Calculated properties

CdPtSn in F-43m was studied in r2SCAN meta-GGA, where its bulk modulus equals 106 GPa.

Ba2HfOS3 in Immm was studied in DFT (PBEsol), where its bulk modulus equals 77 GPa.

Within r2SCAN meta-GGA, LaCuGa in P63/mmc (remark: doubtful: it relaxed to a cell whose proportions differ from the given one's by over 8%) is found to have a bulk modulus of 69 GPa.

Nb7Ge in Pm-3 was studied in PET-OMat-S (machine-learned potential), where its bulk modulus equals 163 GPa.